First-principles data

ErPt5(11-21) [No. 191] was studied in r²SCAN, where its surface energy per unit area equals 1.56 J m-2.
The (0001) surface of Ba3La4O9 [R3] was studied in r²SCAN (remark: may be polar), where its surface energy per unit area equals 0.80 J m-2.
Al12Si(310) [No. 204] was studied in r²SCAN, where its surface energy per unit area equals 0.88 J m-2.
Within r²SCAN, the (001) surface of Nb7Ga24Sb [P4/mmm] is found to have a surface energy per unit area of 1.01 J m-2.